| Formula | System | Functional | Remark | ¹⁷O NMR quadrupolar coupling parameter C_Q [MHz] |
|---|---|---|---|---|
| amorphous In-Ga mixed oxide with a molar In-to-Ga ratio of 1:2 | O atom (bonded to 1 In and 2 Ga; 1.68 Å from the defect) at interstitial H (charge +1; as a hydroxyl; nearest metals Ga at 2.5 Å, Ga at 2.6 Å, Ga at 2.8 Å, Ga at 2.9 Å and In at 3.1 Å) | HSE06 on r²SCAN geometries | such values missed their lab check; a learned potential made the glass; includes a lasting rearrangement of the glass | -3.99 |